Computed values

## Al6CuTi7 (P2/m), neutral aluminum monovacancy (site 3 of 3), 28-atom cell, from the pure elements
PBEsol results
formation energy E_f: 2.79 eV

## GaIn6SeTe6 (Cm)
PBEsol results
N(E) within ~0.4 eV of E_F: 0.433 states/eV per atom